First-principles data

## BaSrOTe [Pma2], 2 + 2 superlattice
HSE06 results
avg. NN distance (Sr): 2.435 Å